gas-phase dissociative electron attachment e⁻ + Ru(CO)4(CNMe) → Ru(CO)4 + CNMe⁻ (as loosely held pieces), CNMe: methyl isocyanide by r2SCAN-D4//ωB97X-D3(BJ) (remark: not checked against measurements) -> thermochemical threshold at 0 K 1.84 eV
gas-phase dissociative electron attachment e⁻ + AcOtBu → (CH3)3COCO + CH3⁻, parent molecule: tert-butyl acetate by PBE0-D3(BJ)//ωB97X-D3(BJ) (remark: not checked against measurements) -> thermochemical threshold at 0 K 3.92 eV
gas-phase dissociative electron attachment e⁻ + TiCpCl → TiCp + Cl⁻ by CCSD(T)//ωB97X-D3(BJ) (remark: not checked against measurements; a ground state's spin is unsure) -> thermochemical threshold at 0 K 1.99 eV
gas-phase dissociative electron attachment e⁻ + HfMe(NMe2) → HfMe⁻ + NMe2 by ωB97M-V//ωB97X-D3(BJ) (remark: not checked against measurements; the spin-orbit correction may lower a closed shell slightly too much) -> thermochemical threshold at 0 K 3.95 eV
gas-phase ion-pair formation e⁻ + RuCp(SiH3)(CO) → RuCp(CO)⁺ + SiH3⁻ + e⁻ by r2SCAN-D4//ωB97X-D3(BJ) (remark: not checked against measurements) -> thermochemical threshold at 0 K 8.71 eV
the gas-phase dissociative ionization e⁻ + BCl(NMe3) → B(NMe3) + Cl⁺ + 2 e⁻ by B2GP-PLYP-D3(BJ)//ωB97X-D3(BJ) (remark: not checked against measurements) -> thermochemical threshold at 0 K 17.67 eV
the gas-phase dissociative electron attachment e⁻ + CH2OMe → HCHO + CH3⁻, parent molecule: methoxymethyl radical by PBE0-D3(BJ)//ωB97X-D3(BJ) (remark: not checked against measurements) -> thermochemical threshold at 0 K 0.58 eV
gas-phase dissociative electron attachment e⁻ + SiMe(OH) → SiMe + OH⁻ by r2SCAN-D4//ωB97X-D3(BJ) (remark: not checked against measurements) -> thermochemical threshold at 0 K 3.47 eV
gas-phase formation of the bare S⁺ ion via e⁻ + S(OH) → S⁺ + OH + 2e⁻ by r2SCAN-D4//ωB97X-D3(BJ) (remark: not checked against measurements) -> thermochemical threshold at 0 K 13.68 eV
gas-phase ion-pair formation e⁻ + FeCpEt(CO) → FeEt(CO)⁺ (rearranged) + Cp⁻ + e⁻ by r2SCAN-D4//ωB97X-D3(BJ) (remark: not checked against measurements; a ground state's spin is unsure) -> thermochemical threshold at 0 K 8.91 eV
gas-phase dissociative electron attachment e⁻ + Mo(CO)3(PMe3) → Mo(CO)3⁻ + PMe3 by ωB97M-V//ωB97X-D3(BJ) (remark: not checked against measurements) -> thermochemical threshold at 0 K 0.63 eV
the gas-phase ion-pair formation e⁻ + CuH(acac) → CuH⁺ + acac⁻ + e⁻, acac: acetylacetonato by B2GP-PLYP-D3(BJ)//ωB97X-D3(BJ) (remark: not checked against measurements) -> thermochemical threshold at 0 K 9.31 eV